{"compound": "Be6NiZn(11-20) surface", "space_group": "R-3m, #166", "system": "t_film = 5.5 Å", "method": "DFT-PBEsol", "surface energy [J/m²]": 1.87}
{"compound": "Si15Cl", "space_group": "R-3m, #166", "system": "two solute atoms near each other", "method": "WC", "remark": "doubtful: it includes the strain energy of another functional's geometry", "interaction energy of the pair (negative for attraction) [eV]": -2.222}
{"compound": "SnHgSe2", "space_group": "R3m", "system": "sheet, 1 layer", "method": "DFT (LDA)", "cleavage energy [J/m²]": 0.29}
{"compound": "Cu", "space_group": "Fm-3m", "system": "Mo substituting for Cu, 1 in 27", "method": "DFT (LDA)", "density of states within about 0.4 eV of the Fermi level [states/eV per atom]": 0.502, "largest spin moment on one atom [μB]": 0.002}
{"compound": "Cs2RhF4Cl2", "space_group": "I4/mmm", "system": "(100) surface, 6.9 Å film", "method": "PBEsol+DMFT", "largest lasting moment of a d shell in the paramagnet [μB]": 0.834, "largest instantaneous moment of a d shell [μB]": 1.364}
{"compound": "Sc2Nb2BiAs", "space_group": "Cmcm, #63", "method": "DFT-PBEsol", "density of states within about 0.4 eV of the Fermi level [states/eV per atom]": 0.701, "energy of mixing from ScNbBi and ScNbAs in the I4/mmm structure [meV/atom]": 54.54}
{"compound": "CsNaTlBi", "space_group": "R3m, #160", "system": "Sn(Bi) defect, site fraction 1/8", "method": "DFT-r2SCAN", "substitution energy [eV]": 1.06}
{"compound": "Zn3Se2Te", "space_group": "C222, #21", "system": "neutral H(i) defect, pure-element reservoirs, 24-atom supercell", "method": "DFT-PBEsol", "formation energy [eV]": 1.83}
{"compound": "Ta5NbMo6", "space_group": "Immm, #71", "method": "DFT (LDA)", "calculated band gap [eV]": 0.00}
{"compound": "Ga3Al2P5(100) surface", "space_group": "C2, #5", "system": "t_film = 4.3 Å", "method": "r2SCAN+D3(BJ)", "ionization potential [eV]": 5.21}
{"compound": "InBSb2(11-20) surface", "space_group": "P3m1, #156", "system": "t_film = 8.1 Å", "method": "MACE-MPA-0 (machine-learned potential)", "surface energy [J/m²]": 0.16}
{"compound": "CdZnS2", "space_group": "P3m1, #156", "system": "neutral V(Zn) defect (site 1 of 3), 36-site supercell", "method": "DFT-HSE06", "remark": "doubtful: the moment doesn't fit the electron count, so bands are partly filled on this k-mesh", "calculated widest gap near the Fermi level [eV]": 2.023, "calculated gap between filled and empty levels [eV]": 0.000, "net spin moment of the cell [μB]": 1, "largest spin moment on one atom [μB]": 0.230}
{"compound": "Cs2OsCl6(110) surface", "space_group": "Fm-3m, #225", "system": "t_film = 10.8 Å", "method": "DFT-HSE06", "calculated band gap [eV]": 1.21}
{"compound": "U2O2Cl5", "space_group": "Cmmm", "method": "rMS-RPBEl", "volume [Å³ per atom]": 27.3}
{"compound": "RbLi2AcBi2(11-20) surface", "space_group": "P-3m1, #164", "system": "t_film = 4.9 Å", "method": "DFT-PBEsol", "calculated band gap [eV]": 0.68}
{"compound": "Te3Se4", "space_group": "C2/m, #12", "system": "neutral V(Te) defect (site 2 of 2), 35-atom supercell, Te-rich conditions", "method": "rVV10", "formation energy [eV]": -0.10}
{"compound": "MgZn2O3", "space_group": "P-3m1", "system": "(11-20) surface, 7.5 Å film", "method": "DFT-r2SCAN", "electron affinity [eV]": 3.97}
{"compound": "Ru2PtNiAl4", "space_group": "R-3m", "system": "neutral H interstitial, 32-atom cell, from the pure elements", "method": "SevenNet-0 (machine-learned potential)", "formation energy [eV]": 0.47}
{"compound": "Ti4GeC2Bi", "space_group": "P-6m2", "method": "r2SCAN+SOC", "remark": "doubtful: it includes the strain energy of another functional's geometry", "formation energy [eV per atom]": -0.74}
{"compound": "Cu2SiSSe2", "space_group": "Cmc2_1, #36", "method": "MS0", "calculated band gap [eV]": 1.21}
{"compound": "BaSrCu2S2F2", "space_group": "P4mm, #99", "system": "neutral V(F) defect, pure-element reservoirs, 32-atom supercell", "method": "WC", "remark": "doubtful: it includes the strain energy of another functional's geometry", "formation energy [eV]": 6.88}
{"compound": "MgYSc2O", "space_group": "P4/mmm", "system": "neutral Sc interstitial, 30-atom cell, from the pure elements", "method": "DFT-HSE06", "remark": "doubtful: it includes the strain energy of another functional's geometry", "formation energy [eV]": 4.02}
{"compound": "SmSF(100) surface", "space_group": "P4/nmm, #129", "system": "t_film = 3.9 Å", "method": "DFT-r2SCAN", "electron affinity [eV]": 5.90}
{"compound": "Sc5S7", "space_group": "C2/m, #12", "system": "Se(S) defect (site 4 of 4), site fraction 1/21", "method": "MACE-MPA-0 (machine-learned potential)", "substitution energy [eV]": 0.49}